| crystal | space group | theory | remark | formation energy [eV per atom] |
|---|---|---|---|---|
| La6IrTe2 | P-62m | MACE-MPA-0 (machine-learned potential) | - | -0.91 |
| CrAu8Ag2 | P-1 | optPBE-vdW | not the ground state; doubtful: it includes the strain energy of another functional's geometry | 0.04 |
| BaSrSn2Zn2Sb4 | Cm, no. 8 | OFR2 | doubtful: it includes the strain energy of another functional's geometry | -0.46 |
| In5AlAs3PSb2 | Pm, no. 6 | PET-OMAD-S (machine-learned potential) | - | -0.16 |
| Nb3VMo2Si4 | Amm2, no. 38 | DFT (LDA) | doubtful: it includes the strain energy of another functional's geometry | -0.54 |
| KAgF6 | R-3m, no. 166 | DFT-HSE06 | - | -1.25 |
| Ta3NbAu8 | Immm, no. 71 | DFT-PBEsol | - | -0.14 |
| Li2AuSn2 | I41/amd, no. 141 | DFT-r2SCAN | - | -0.47 |